W_Zn-H complex near the a-HfO₂/a-InGaZn₄O₇ interface, 0.3 Å deep in a-HfO₂, measured from interface 1 by r²SCAN (remark: one site in one model; includes a wider rearrangement of the stack; the passivant doesn't stay bonded at the defect; not checked against measurements) → Eb(H) referenced to H interstitial 5.8 Å inside a-InGaZn₄O₇, bound > 0, EF = EV of a-InGaZn₄O₇ 0.04 eV, binding energy (positive if bound) relative to interstitial H 5.8 Å into the amorphous InGaZn₄O₇, Fermi level at mid-gap of amorphous InGaZn₄O₇ 0.04 eV, Eb(H) referenced to H interstitial 5.8 Å inside a-InGaZn₄O₇, bound > 0, EF = EC of a-InGaZn₄O₇ 0.04 eV